DFT results

r2SCAN+rVV10 gives Ba3NiSb2O9 (P63mc) a cohesive energy of 5.19 eV per atom.
r2SCAN gives orthorhombic cesium mercury tin sulfide Cs2HgSn3S8 (P212121, no. 19) a cohesive energy of 3.24 eV per atom.
RPA predicts that rhombohedral SbI3 (R-3) (on the r2SCAN+rVV10 structure) has a cohesive energy of 1.90 eV per atom. When it is measured, the cohesive energy is 1.73 eV per atom (heats of formation).
r2SCAN gives orthorhombic vanadium carbide V2C (Pbcn, no. 60) a cohesive energy of 6.22 eV per atom.
AFQMC predicts that cubic InP (F-43m, no. 216) (at the r2SCAN+rVV10 geometry) has a cohesive energy of 3.39 eV per atom. When it is measured, the cohesive energy is 630 kJ/mol (heats of formation).
r2SCAN gives Heusler Rh2CuSn a cohesive energy of 4.85 eV per atom.
r2SCAN+rVV10 predicts that monoclinic calcium aluminum oxide CaAl4O7 (C2/c, no. 15) has a cohesive energy of 6.44 eV per atom.
r2SCAN+rVV10 gives SeCl4 (C2/c) a cohesive energy of 2.11 eV per atom.
r2SCAN predicts that rhombohedral vanadium chloride VCl3 (R-3, no. 148) has a cohesive energy of 3.76 eV per atom. When it is measured, the cohesive energy is 3.76 eV per atom (heats of formation).
r2SCAN gives orthorhombic PbBiO2Cl (Cmcm, no. 63) a cohesive energy of 3.85 eV per atom.
r2SCAN gives monoclinic MoOCl2 (C2/m, no. 12) a cohesive energy of 4.29 eV per atom.
RPA gives δ-AuSn (P63/mmc) (on the r2SCAN structure) a cohesive energy of 3.43 eV per atom.
diffusion Monte Carlo gives zinc-blende AlAs (F-43m) (on the r2SCAN structure) a cohesive energy of 3.82 eV per atom. As measured, it has a cohesive energy of 3.86 eV per atom.
diffusion Monte Carlo gives B1 RbF (with r2SCAN cell and atomic positions) a cohesive energy of 3.70 eV per atom. When it is measured, the cohesive energy is 3.68 eV per atom.
RPA predicts that cubic cobalt manganese germanide Co2MnGe (Fm-3m, no. 225) (with r2SCAN cell and atomic positions) has a cohesive energy of 3.91 eV per atom.
r2SCAN gives monoclinic Zn2MoO4(SeO3) (P21, no. 4) a cohesive energy of 4.42 eV per atom.
r2SCAN predicts that CsOs2O6 (Fd-3m) has a cohesive energy of 5.13 eV per atom.
r2SCAN predicts that inverse spinel CoFe2O4 (Imma, no. 74) has a cohesive energy of 5.20 eV per atom.
r2SCAN gives α-V2O5 (Pmmn) a cohesive energy of 5.81 eV per atom. In experiments on V2O5 (Pmmn), the cohesive energy is 5.56 eV per atom.
r2SCAN+rVV10 predicts that hexagonal ReB2 has a cohesive energy of 7.33 eV per atom.
r2SCAN predicts that Pb2Nb2O3(SeO3)4 (C2/c) has a cohesive energy of 4.68 eV per atom.
r2SCAN+rVV10 predicts that Pb5(PO4)3Cl (P63/m) has a cohesive energy of 5.03 eV per atom.
r2SCAN+rVV10 gives cubic lithium platinum boride Li2Pt3B (P4332, no. 212) a cohesive energy of 5.22 eV per atom.
r2SCAN predicts that orthorhombic barium yttrium indium telluride Ba2YInTe5 (Cmc21, no. 36) has a cohesive energy of 4.01 eV per atom.